Simulation summary

compound, space group, system, method, remark, result
"H-capped Ge(100)-(2×1) dimer surface, one H per dimer atom, after Cl substitution of 3.1 H per square nanometre", -, 1.28 nm² surface cell, r2SCAN+rVV10, -, number of back bonds broken in the simulation cell 0
Si-C bond of SiF3-CH2F cleaved by water in aqueous solution (a cluster model of an as-made or plasma-treated low-k film), -, "pure water, 3 explicit water molecules added, via the associative pathway", PBE0-D3(BJ)/SMD//B3LYP-D4, this method missed its lab check; the change with temperature is unreliable, "log₁₀(k_TST/s⁻¹) per bond (pure H₂O, 80 °C) -7.1; log₁₀(k_TST/s⁻¹) per bond (pure H₂O, 160 °C) -4.9"
beta-Ga2O3, C2/m, "Ca on Ga's site next to Fe on Ga's site, charge +1, spin 3/2, on the Ga site with 6 O at a mean 2.00 Å and the Ga site with 6 O at a mean 2.00 Å, about C1 symmetry, nucleus: Ga with 6 O at 1.91 to 2.11 Å, 3.06 Å from the atom with the most spin", DD-PBE0 on HSE06 geometries, the ground state is unsure; the isotropic part lacks core polarization, isotropic hf interaction constant a of ⁶⁹Ga 6.94 MHz; dipolar hyperfine coupling T(⁶⁹Ga) (A∥ = A_iso + 2T) 0.92 MHz
zircon-type ZrSiO4, -, "F_O-N_O pair, charge +1, spin 1/2, about Cs symmetry, nucleus: Zr with 6 O at 2.05 to 2.25 Å, 1 N at 2.30 Å and 1 F at 2.34 Å, 2.3 Å from the atom with the most spin", DD-PBE0 on HSE06 geometries, the isotropic part is numerically unsure by about 3 MHz; the isotropic part lacks core polarization, ⁹¹Zr Fermi contact term A_iso 8.43 MHz
CoSi2, Fm-3m, "random distribution of Sb on the Si sublattice, 12.1 defects per 100 lattice sites, i.e. 18% of the Si sublattice", DFT-PBEsol, -, mass per unit volume 5.99 g/cm^3; volume change relative to the perfect crystal with the same number of lattice sites (uncertainty at least 0.5 percentage points) 10.1 %
NaCl-type GaN with 4.17% Be and 4.17% Si substitution on the cation sublattice, -, "relaxed lattice parameters and positions (zero stress), one Ga44Be2Si2N48 SQS, no configurational averaging", DFT (LDA), the same calculation in r2SCAN+rVV10 missed its lab check, E − Ewz 876.6 meV per formula unit
the reaction Al(N(CH3)2)3F* → Al(N(CH3)2)2F* + N(CH3)2* on Al/Ru-terminated RuAl(110), -, -, r2SCAN+rVV10//rev-vdW-DF2, the same calculation in rev-vdW-DF2 missed its lab check; the slab's lower magnetic state isn't used, "forward barrier Ea,fwd, referenced to the adsorbed reactant 0.18 eV"
surface step TaBr_ads → Ta_ads + Br_ads on TaSi2(10-12) (Si-terminated) with 3.9 Cl per nm² preadsorbed, -, surface cell area 1.53 nm², r2SCAN+rVV10//rev-vdW-DF2, "this method puts whole depositions too far uphill; the layer rearranges into a higher form than its reference, and a lower one may exist; an adsorbed state may be short-lived", reaction energy with each species adsorbed separately 1.48 eV
bare (100) face of TiN, -, "B atom (in BCl2; bonded to 2 Cl, and to N and Ti of the surface) of the adsorbed product of the step BCl3 → BCl2* + Cl*, coverage = 0.86/nm2", r2SCAN ΔSCF on r2SCAN+rVV10 geometries, not checked against measurements; the product may have lower forms, "work-function-corrected B 1s binding energy shift vs. B with 3 bonded Cl neighbours in BCl3 vapour (Φ of the adsorbate-free surface added) -6.82 eV; initial-state B 1s binding energy shift (vs. B bound to 3 Cl in gaseous BCl3, work function of the adsorbate-free surface added) -3.35 eV; final-state (FS) term of the B 1s CLS (ref. B bound to 3 Cl in BCl3 gas, adsorbate-free surface WF added) -3.47 eV"
"amorphous mixed oxide of indium, gallium and zinc in the atomic proportions 5:1:3", -, "O atom (bonded to 1 In and 3 Zn; 3.88 Å from the defect) at interstitial H (charge -1; as a hydroxyl; nearest metals In at 2.5 Å, In at 2.5 Å, Zn at 2.5 Å, In at 2.6 Å and In at 2.7 Å)", HSE06 on r2SCAN geometries, "such values missed their lab check; a learned potential made the glass; it may ionize in a larger cell; metals trap two of the electrons, and in HSE06 such forms are almost never as stable as charge +1; includes a lasting rearrangement of the glass", ¹⁷O QCC (C_Q) 4.31 MHz
amorphous In-Ga oxide (In:Ga = 1:5), -, "In atom (neighbours O at 2.06, 2.08, 2.15, 2.18 and 2.23 Å; nearest metal Ga at 3.06 Å; 2.29 Å from the defect) at an O vacancy (charge +2; the missing O was bonded to 1 In and 2 Ga; nearest metals Ga at 2.1 Å, In at 2.3 Å, Ga at 3.1 Å, Ga at 3.5 Å and In at 3.6 Å)", r2SCAN ΔSCF, "not checked against measurements; a learned potential made the glass; without the cell's charged background, about 0.2 eV higher per unit of positive charge", XPS chemical shift ΔEb of the In 3d level relative to its mean in the defect-free film 0.64 eV
"hydroxylated α-Al2O3 substrate, (0001) face, bridging OH site density 15.3 nm⁻²", -, "reaction Cr(CO)6 → Cr(CO)5* + CO (neutral ligand's displacement), 1.37 nm² surface cell", r2SCAN+rVV10, -, Cr-O bond length of the newly formed bond in the product 2.30 angstrom
atomic C adsorbed on Ru/Si-terminated CsCl-type RuSi(110) precovered with 14.4 Si per nm², -, surface cell area 0.97 nm², r2SCAN+rVV10//rev-vdW-DF2, the same calculation in rev-vdW-DF2 missed its lab check on clean surfaces; the surface itself rearranges, "reaction energy of formation from gaseous CH4 and gaseous H2 1.80 eV; change in adsorbate binding energy from the clean surface (positive = weakened, negative = strengthened) -0.50 eV"
H-decorated •Ge≡Ge_3 center in the near-interface region of a SiO2/Ge(001) stack, -, at a depth of 1.0 Å in the Ge from interface 2, HISS, one site in one model; shallow levels aren't counted; a lower structure may be missing, single stable charge state over the full range of EF in the Ge gap 0.00 e
rutile TiO2, P4_2/mnm, "W_Ti, N↑ − N↓ equivalent to 1 μB at q = +1 and 2 μB at q = 0", DFT-HSE06, "depends on the cell's size; from an extrapolated curve; such barriers missed their lab check, and real ones can be far lower", "Eb,n (classical, CC diagram, q = +1 before capture) 0.10 eV; Marcus barrier for electron capture in charge state +1 0.11 eV"
amorphous Ga-Zn oxide (Ga:Zn = 5:1), -, "Ga atom (bonded to 5 O; 3.08 Å from the defect) at an O vacancy holding one H (charge +1; as H on metal; the missing O was bonded to 3 Ga; nearest metals Ga at 1.7 Å, Ga at 2.7 Å, Ga at 2.8 Å, Ga at 3.1 Å and Ga at 3.4 Å)", HSE06 on r2SCAN geometries, such values missed their lab check; a learned potential made the glass, C_Q (e²qQ/h) of ⁷¹Ga 16.7 MHz